First-principles data

| crystal | space group | method | result |
|---|---|---|---|
| RhY$_{2}$Zr$_{2}$ | I4/mmm | r2SCAN, from the Fermi surface | mean plasma frequency 3.48 eV |
| CdCuGaS$_{3}$ | Cm | Boltzmann equation in r2SCAN | share of the lattice thermal conductivity that is tunnelling between modes at 300 K by the Boltzmann equation in r2SCAN 1.54 %; ratio of the best direction's lattice thermal conductivity to the worst's at 300 K by the Boltzmann equation in r2SCAN 1.35; lattice thermal conductivity in its worst direction at 300 K by the Boltzmann equation in r2SCAN 5.36 W/(m K); mean width of the phonons, as a share of their frequency, at 300 K by the Boltzmann equation in r2SCAN 2.40 %; mean lattice thermal conductivity in r2SCAN at 300 K 6.2 W/(m K) |